{"formula": "Y2In5Ga", "sg": "Pbam", "xc": "r2SCAN", "n(Ga 4s) per atom summed over filled states": 1.2, "mean energy of the filled gallium 4s states measured from the Fermi level [eV]": -5.78, "n(Ga 4p) per atom summed over filled states": 2.0, "mean energy of the filled gallium 4p states measured from the Fermi level [eV]": -2.80}
{"formula": "Hf3Rh5", "sg": "Cmmm", "xc": "r2SCAN", "avg. Bader charge (Hf) [e]": 1.71, "avg. Bader charge (Rh) [e]": -1.03}
{"formula": "Hf7ZrO16", "sg": "P1", "xc": "r2SCAN", "m_e* at 36° from b [m_e]": 2.5, "m_e* at 32° from the (010) plane normal [m_e]": 3.0, "m_e* (21° from [001]) [m_e]": 5.0}
{"formula": "Li2Y2PaSe6", "sg": "C2/m", "xc": "r²SCAN+rVV10", "ΔE_f [eV/atom]": -1.84}
{"formula": "Y(TeO3)F", "sg": "P21/m", "xc": "r2SCAN", "avg. Bader vol. (Y) [Å³]": 12.3, "avg. Bader vol. (Te) [Å³]": 24.2, "avg. Bader vol. (O) [Å³]": 17.1, "avg. Bader vol. (F) [Å³]": 18.2}
{"formula": "Ti4ZnPN2", "sg": "P-6m2", "xc": "r2SCAN", "free-carrier plasma frequency [eV]": 2.98, "Fermi velocity v_F (rms) [×10⁵ m/s]": 3.37, "product of resistivity and mean free path [×10⁻¹⁶ Ω m²]": 19.4, "min. plasma freq. [eV]": 2.29, "largest principal value of ω_p [eV]": 3.27, "ρλ product along the best axis [×10⁻¹⁶ Ω m²]": 16.2}
{"formula": "La3Hf2N6", "sg": "I4/mmm", "xc": "r2SCAN", "avg. Bader charge (La) [e]": 1.91, "avg. Bader charge (Hf) [e]": 2.26, "avg. Bader charge (N) [e]": -1.71}
{"formula": "CsLiCoBr4", "sg": "P21/m", "xc": "r²SCAN+U+rVV10", "net magnetic moment μ [μ_B/atom]": 0.00}
{"formula": "Ni5Ir", "sg": "P-62m", "xc": "r2SCAN", "avg. Bader charge (Ni) [e]": 0.11, "avg. Bader charge (Ir) [e]": -0.53}
{"formula": "La2CoPt3Ge4", "sg": "P-4m2", "xc": "r2SCAN", "volume [Å³ per atom]": 19.1}
{"formula": "Li4Sc3InS8", "sg": "R-3m", "xc": "r2SCAN", "avg. Bader charge (Li) [e]": 0.91, "avg. Bader charge (Sc) [e]": 1.89, "avg. Bader charge (In) [e]": 1.47, "avg. Bader charge (S) [e]": -1.35}
{"formula": "Nb5Mo4Pd", "sg": "P4/mmm", "xc": "r2SCAN", "bulk modulus B [GPa]": 215}
{"formula": "Hf4C2N", "sg": "C2/m", "xc": "r2SCAN", "ΔE_f [eV/atom]": -1.14}
{"formula": "Ca2Mg6Zn3", "sg": "P-62m", "xc": "r2SCAN", "ε_2^inter(0.5 eV)": 113, "ε_2^inter(0.75 eV)": 53, "ε_2^inter(1 eV)": 48, "ε_2^inter(1.25 eV)": 25, "ε_2^inter(1.5 eV)": 15, "ε_2^inter(2 eV)": 5.6}
{"formula": "RbTlMnBr4", "sg": "P21/m", "xc": "r²SCAN+U+rVV10", "ΔE_f [eV/atom]": -1.36}
{"formula": "Cs3HgMn2Br9", "sg": "R3m", "xc": "HSE06", "calculated E_gap [eV]": 2.39}
{"formula": "Sc2Ni4AlSi3", "sg": "P-4m2", "xc": "r2SCAN", "ΔE_f [eV/atom]": -0.78}
{"formula": "Ru3Ir5", "sg": "Cmmm", "xc": "r2SCAN", "free-carrier plasma frequency [eV]": 9.23, "Fermi velocity v_F (rms) [×10⁵ m/s]": 7.20, "product of resistivity and mean free path [×10⁻¹⁶ Ω m²]": 4.37, "min. plasma freq. [eV]": 9.11, "largest principal value of ω_p [eV]": 9.38, "ρλ product along the best axis [×10⁻¹⁶ Ω m²]": 4.25}
{"formula": "WNi4Rh", "sg": "C2/m", "xc": "r2SCAN", "avg. Bader charge (W) [e]": 0.84, "avg. Bader charge (Ni) [e]": -0.10, "avg. Bader charge (Rh) [e]": -0.43}
{"formula": "Cs2InTiI6", "sg": "C2/m", "xc": "r²SCAN+U+rVV10", "cesium electric field gradient (V_zz) [×10²¹ V/m²]": -2.35, "quadrupole asymmetry parameter for cesium": 0.22, "size of the Cs NMR quadrupolar coupling C_Q [MHz]": 0.195, "highest Cs NQR frequency [MHz]": 0.041, "indium electric field gradient (V_zz) [×10²¹ V/m²]": 1.25, "quadrupole asymmetry parameter for indium": 0.04}
{"formula": "Y6Si2AsTe3", "sg": "C2/m", "xc": "r²SCAN+rVV10", "absorption cross section per particle volume (C_abs/V) for a small sphere immersed in water, 400 to 700 nm [μm²/μm³]": 13, "absorption cross section per particle volume (C_abs/V) for a small sphere immersed in water, 700 to 1350 nm [μm²/μm³]": 4.5}
{"formula": "Li4Mn3O7", "sg": "P-1", "xc": "r²SCAN+U", "electron effective mass at 14° from [110] [m_e]": 1.1, "electron effective mass at 8° from [1−1−1] [m_e]": 2.9, "electron effective mass at 22° from [101] [m_e]": 6.6}
{"formula": "LaEu2Rh", "sg": "Cmcm", "xc": "r2SCAN", "avg. Bader vol. (La) [Å³]": 37.0, "avg. Bader vol. (Eu) [Å³]": 29.3, "avg. Bader vol. (Rh) [Å³]": 34.8}
{"formula": "Fe6O7F5", "sg": "P1", "xc": "r²SCAN+U", "electron density-of-states effective mass [m_e]": 1.9, "effective conduction band density of states (300 K) [cm^-3]": 6.5e+19, "gap to the next-higher conduction band in the same spin channel [eV]": 1.67, "energy distance to the bottom of the conduction band of opposite spin [eV]": 1.35, "effective mass of holes [m_e]": 4.0, "effective hole mass for density of states calculations [m_e]": 4.9}